Simulation summary

Calculations on a neutral native As interstitial in gallium aluminum arsenide (Ga$_4$Al$_3$As$_7$) in No. 1 (42-atom cell, μ$_i$ = μ$_i$(pure element)) with DFT-HSE06 (remark: doubtful: it includes the strain energy of another functional's geometry) yield an energy of formation of 3.88 eV.

With SOGGA, we obtain for a neutral Ag vacancy defect in silver copper titanium sulfide (Ag$_2$CuTiS$_4$) in No. 121 (40-atom cell, μ$_i$ = μ$_i$(pure element)) (remark: doubtful: it includes the strain energy of another functional's geometry) an energy of formation of 1.25 eV.

Calculations on a neutral Ag-on-La antisite in La-Ag-Bi compound La$_2$AgBi in No. 123 (32-atom cell, μ$_i$ = μ$_i$(pure element)) with PET-MAD-S 1.6 (machine-learned potential) yield an energy of formation of 1.19 eV.

Calculations on a neutral native As interstitial in ordered AlAs$_{0.25}$Sb$_{0.75}$ in No. 121 (32-atom cell, μ$_i$ = μ$_i$(pure element)) with DFT-PBEsol yield an energy of formation of 2.25 eV.

Calculations on a neutral Y-on-Bi antisite in Y-Au-Bi compound YAuBi$_2$ in No. 123 (32-atom cell, μ$_i$ = μ$_i$(pure element)) with PET-OMat-S (machine-learned potential) yield an energy of formation of -1.18 eV.

With DFT-HSE06, we obtain for a neutral vanadium vacancy defect in gold vanadium selenide (Au$_3$VSe$_4$) in No. 215 (32-atom cell, μ$_i$ = μ$_i$(pure element)) (remark: doubtful: it includes the strain energy of another functional's geometry) an energy of formation of 4.68 eV.

With DFT-PBEsol, we obtain for a neutral C vacancy defect (next to 1 Hf, 3 Nb and 2 W) in hafnium niobium tungsten carbide (HfNb$_4$WC$_4$) in No. 2 (30-atom cell, μ$_i$ = μ$_i$(pure element)) an energy of formation of 1.15 eV.

With DFT-PBEsol, we obtain for a neutral Bi vacancy defect (site 2 of 2) in barium bismuth selenide (Ba$_8$Bi$_5$Se) in No. 82 (28-atom cell, μ$_i$ = μ$_i$(pure element)) an energy of formation of 1.43 eV.